First-principles data

tetragonal MoSi2(110) surface (Mo/Si-terminated) containing one Ge-on-Mo point defect 2.3 Å deep by BEEF-vdW on rescaled rev-vdW-DF2 geometries (remark: the same calculation in rev-vdW-DF2 missed its lab check on pure metals; metastable, as a structure with a displaced host atom lies lower) -> substitution energy (Ge taken from solid Ge, Mo returned to solid Mo) 4.15 eV, segregation energy (from the like site 4.6 Å deep, negative if this site is favored) -0.93 eV
Nb in place of one Co atom 0.7 Å below the Si-terminated CoSi2(111) surface by r²SCAN+rVV10 on rescaled rev-vdW-DF2 geometries (remark: the same calculation in rev-vdW-DF2 missed its lab check on pure metals; the thin clean slab is slightly more stable with its upper planes slid) -> substitution energy (Nb taken from solid Nb, Co returned to ferromagnetic solid Co) 1.24 eV, segregation energy (from the like site 3.8 Å deep, negative if this site is favored) -0.63 eV
Mg in place of one Si atom 0.4 Å below the Si-terminated NbSi2(10-12) surface by r²SCAN+rVV10 on rescaled rev-vdW-DF2 geometries (remark: the same calculation in rev-vdW-DF2 missed its lab check on pure metals) -> substitution energy (Mg taken from solid Mg, Si returned to solid Si) 0.62 eV, segregation energy (from the like site 4.1 Å deep, negative if this site is favored) -1.04 eV
Ni/Si-terminated NiSi(010) slab with Ti substituted for one of its top-layer Si atoms, indexed with b < a < c by BEEF-vdW on rescaled rev-vdW-DF2 geometries (remark: the same calculation in rev-vdW-DF2 missed its lab check on pure metals) -> substitution energy (Ti taken from solid Ti, Si returned to solid Si) 0.15 eV, segregation energy (from the like site 5.0 Å deep, negative if this site is favored) -0.58 eV
single tungsten solute atom on a substitutional site 0.7 Å below the (10-10) surface of ruthenium by BEEF-vdW on rescaled rev-vdW-DF2 geometries (remark: the same calculation in rev-vdW-DF2 missed its lab check on pure metals) -> substitution energy (W taken from solid W, Ru returned to solid Ru) -0.39 eV, segregation energy (from the like site 4.6 Å deep, negative if this site is favored) -0.14 eV
one chlorine atom incorporated on the iridium sublattice of IrAl at 4.4 Å below the Al/Ir-terminated (110) face by r²SCAN+rVV10 on rescaled rev-vdW-DF2 geometries (remark: the same calculation in rev-vdW-DF2 missed its lab check on pure metals) -> substitution energy (Cl taken from gaseous HCl minus ½ H2, Ir returned to solid Ir) 5.88 eV
C in place of one Ti atom 0.6 Å below the Si/Ti-terminated C54-TiSi2(131) surface, axes a < b < c, C relaxes off the site by RPBE on rescaled rev-vdW-DF2 geometries (remark: the same calculation in rev-vdW-DF2 missed its lab check on pure metals; metastable, as a structure with a displaced host atom lies lower) -> substitution energy (C taken from gaseous CH4 minus 2 H2, Ti returned to solid Ti) 5.09 eV, segregation energy (from the like site 4.6 Å deep, negative if this site is favored) -1.38 eV
single chlorine solute atom on a substitutional site 5.4 Å below the (100) surface of copper by RPBE on rescaled rev-vdW-DF2 geometries (remark: the same calculation in rev-vdW-DF2 missed its lab check on pure metals) -> substitution energy (Cl taken from gaseous HCl minus ½ H2, Cu returned to solid Cu) 2.59 eV
In-doped stepped Rh(211) (one dopant atom on the Rh site 4.5 Å below the surface) by rev-vdW-DF2 (remark: this method missed its lab check on pure metals) -> substitution energy (In taken from gaseous InH3 minus 3/2 H2, Rh returned to solid Rh) -2.14 eV
Cu in place of one Rh atom 3.3 Å below the Si-terminated MnP-type RhSi(011) surface, axes b < a < c by r²SCAN+rVV10 on rescaled rev-vdW-DF2 geometries (remark: the same calculation in rev-vdW-DF2 missed its lab check on pure metals) -> substitution energy (Cu taken from solid Cu, Rh returned to solid Rh) 1.58 eV
Zn_Cu in CuAl2(001) (θ phase, Al-terminated, site depth 3.5 Å) by rev-vdW-DF2 (remark: this method missed its lab check on pure metals) -> substitution energy (Zn taken from solid Zn, Cu returned to solid Cu) 0.63 eV
Ga in place of one Mo atom 4.0 Å below the stepped Mo(321) surface by RPBE on rescaled rev-vdW-DF2 geometries (remark: the same calculation in rev-vdW-DF2 missed its lab check on pure metals) -> substitution energy (Ga taken from gaseous GaH3 minus 3/2 H2, Mo returned to solid Mo) -1.16 eV